DFT (LDA) gives Re₃Mn₃Sn₂ [Pm] an average distance from the Re site to its first coordination shell of 2.769 Å.
r2SCAN+D3(BJ) predicts that Re2Mo2S3Te5 [Pm] has an average distance from the Re site to its first coordination shell of 2.592 Å.